Simulation summary

compound & case & method & remark & σ_2D (uniaxial, tensile positive) [N/m] \\
\hline
NiSnO2Cl2 & sheet, +1.5% uniaxial strain along the shortest lattice vector, other dimensions fixed & LDA & doubtful & 1.796 \\
ZrSnS2Se2 & sheet, uniaxial Δa/a_0 = +2%, with a the shortest lattice vector & optB88-vdW & doubtful: the cells may differ in a second way, such as a distortion that only some of them made, so their differences needn't come from the stated change & 1.021 \\
CuSnO2 & sheet, uniaxial Δa/a_0 = +2%, with a the shortest lattice vector & PBE+D3(BJ) & - & 1.012 \\